First-principles data

Within DFT (LDA), CdZnPF in P$\bar{6}$m2 is found to have a cell length a of 4.022 Å, a lattice parameter c of 4.995 Å, a theoretical density of 5.405 g/cm^3, an average distance from each atom to its closest neighbor of 2.322 Å and a shortest nearest-neighbor distance of 2.322 Å.

Within r2SCAN+D3(BJ), NbW$_{3}$S$_{4}$Se$_{4}$ in Cm is found to have a cell length a of 11.35 Å, a lattice constant b of 6.567 Å, a lattice parameter c of 6.527 Å, a theoretical density of 7.704 g/cm^3, an average distance from each atom to its closest neighbor of 2.451 Å and a cell angle beta (conventional cell) of 105.3 degrees.

Within DFT-PBEsol, an As atom occupying a Te lattice site in PbCdSeTe in R3m (under +3% of biaxial strain in the (0001) plane (on the ordered crystal's own axes), 1 in 7) is found to have a cell length a of 4.401 Å, a lattice parameter c of 19.86 Å, a mean dopant–neighbour distance over the 6 closest atoms of 2.887 Å and an atomic volume change ΔΩ/Ω$_{0}$ of -1.564 %.

ordered Ge$_{0.125}$Si$_{0.875}$ in Amm2 was studied in DFT-PBEsol, where its cell length a equals 3.872 Å, its lattice constant b equals 7.732 Å and its lattice parameter c equals 10.93 Å.

InGa$_{2}$Al$_{3}$P$_{6}$ in P1 was studied in DFT-PBEsol, where its cell length a equals 3.907 Å, its lattice constant b equals 6.767 Å, its lattice parameter c equals 10.35 Å, its theoretical density equals 3.416 g/cm^3, its average distance from each atom to its closest neighbor equals 2.371 Å and its average distance from P to its 4 nearest neighbors equals 2.394 Å.

Within DFT-PBEsol, YScIn2Al2N6 in P3m1 is found to have a cell length a of 3.175 Å and a lattice parameter c of 15.39 Å.

Within DFT (r2SCAN), a P atom occupying a C lattice site (site 4 of 5) in silicon carbide (SiC) in P3m1 (1 in 20) is found to have a cell length a of 3.107 Å, a lattice parameter c of 12.73 Å, a mean dopant–neighbour distance over the 4 closest atoms of 2.157 Å and an atomic volume change ΔΩ/Ω$_{0}$ of 3.020 %.

An As atom occupying a S lattice site (next to 3 Hf) in HfSnS$_{4}$ in P$\bar{3}$m1 (1 in 16) was studied in PBE+D3(BJ), where its cell length a equals 3.641 Å, its lattice parameter c equals 11.40 Å, its mean dopant–neighbour distance over the 3 closest atoms equals 2.690 Å and its atomic volume change ΔΩ/Ω$_{0}$ equals -1.100 %.